{"compound": "InFe6Sb", "space_group": "P4/mmm, #123", "system": "+3.6% biaxial strain in the (001) plane", "method": "PBEsol+DMFT", "largest persistent d-electron local moment in the paramagnet [Bohr magnetons]": 2.247, "largest instantaneous d-shell magnetic moment [Bohr magnetons]": 2.559}